crystal	space group	functional	remark	result
MgFe2O4	Cmcm	r2SCAN+U	-	3d orbital population per Fe atom (occupied states) 5.7; barycentre of the filled part of the Fe 3d band referenced to the valence band edge E_v -5.79 eV; 2p orbital population per O atom (occupied states) 5.3; barycentre of the filled part of the O 2p band referenced to the valence band edge E_v -2.91 eV
Ba1 Nb2 O8 Zr1	P-3m1	HSE06	-	computed band gap 5.6 eV
Al3 Cu2 Sr1	Cmcm	r2SCAN	-	interband ε_2 averaged over 800–2500 nm 29
Na1 Np1 O7 P2	C2	r2SCAN+U	-	site-projected magnetic moment of Np 3.45 Bohr magnetons
B2 Ru5 W1 Y2	P4/mbm	r2SCAN	-	enthalpy of formation -0.5 eV atom⁻¹
Ni1 Ti1 Zn2	F-43m	r2SCAN	-	avg. Bader charge (Ti) 1.31 e; avg. Bader charge (Ni) -0.88 e; avg. Bader charge (Zn) -0.21 e
Ge2 Ru2 Yb1	I4/mmm	r2SCAN	-	5d orbital population per Yb atom (occupied states) 1.7; Yb 5d-band center vs. E_F (occupied states) -3.93 eV; 4f orbital population per Yb atom (occupied states) 13.6; Yb 4f-band center vs. E_F (occupied states) -0.63 eV; 4d orbital population per Ru atom (occupied states) 7.5; Ru 4d-band center vs. E_F (occupied states) -2.17 eV
Pt1 Rh2 Zr1	P4/mmm	r2SCAN	metallic, and in good metals electrons carry most of the heat	B/G ratio 1.84; longitudinal wave velocity 5.56 km s⁻¹; v_t 3.12 km s⁻¹; Debye sound velocity v_D 3.47 km s⁻¹; Debye temperature T_D 415 K; minimal lattice thermal conductivity (k_min) 1.1 W/mK
Ca2 O12 Sc6 Sr1	P-3	r2SCAN	-	K_0 159 GPa
Cr1 F1 Se2 Si1	P4/mmm	r2SCAN	-	C11 160 GPa; C12 59.8 GPa; C13 14.3 GPa; C33 197 GPa; C44 21.7 GPa; C66 68.1 GPa
YPt3Zn2	P6/mmm	r2SCAN	-	DOS at the Fermi level 0.43 per eV per atom
Cr2 Pt3 Rh3	Pmmm	r2SCAN	-	resistivity × MFP, worst axis 9.43 ×10⁻¹⁶ Ω m²
C15 TbMn2	Fd-3m	r2SCAN	-	lightness (L*) 76; a* (CIELAB colour) 4; colour coordinate b* 1; C*_ab 4
Pt2PdAl	P4/mbm	r2SCAN	-	N(E_F) including spin-orbit coupling 0.76 per eV per atom
Pt4 Sb1 Sr1 Zn1	R-3	r2SCAN	-	lightness (L*) 82; a* (CIELAB colour) -3; colour coordinate b* 5; C*_ab 6
Au4 Ba2 Ga3 Mg1	P-4m2	r2SCAN	-	DOS at the Fermi level 0.68 per eV per atom
Ti3WN4	Pm-3m	r2SCAN	-	small-sphere absorption in water over the 400–700 nm range 44 μm²/μm³; small-sphere absorption in water over the 700–1350 nm range 1.2 μm²/μm³
Sr3CaS4	Cmmm	r2SCAN+rVV10	-	K_0 56 GPa
half-Heusler ErAuPb	-	r2SCAN	-	C11 128 GPa; C12 62.0 GPa; C44 46.4 GPa
Tl3F4	R-3m	r2SCAN	-	computed SOC-corrected minimum direct gap 3.05 eV
Cl6 Cs2 Ga1 Na1	P-3m1	r2SCAN+rVV10	-	average QTAIM atomic volume of Cs 37.9 Å^3; average QTAIM atomic volume of Na 8.3 Å^3; average QTAIM atomic volume of Ga 9.1 Å^3; average QTAIM atomic volume of Cl 31.4 Å^3
BeCdSn2As4	I-4	r2SCAN+rVV10	-	avg. Bader charge (Be) 1.57 e; avg. Bader charge (Cd) 0.52 e; avg. Bader charge (Sn) 0.82 e; avg. Bader charge (As) -0.93 e
Ag1 Ba3 S6 U1	R-3c	r2SCAN+rVV10	-	C11 85.7 GPa; C12 36.4 GPa; C13 29.4 GPa; C33 84.0 GPa; C44 10.2 GPa; C14 -4.0 GPa
Al7 Ta8	P4_2/mnm	r2SCAN	-	real part of the dielectric constant at a wavelength of 633 nm 0.46; imaginary permittivity ε″ at 633 nm 25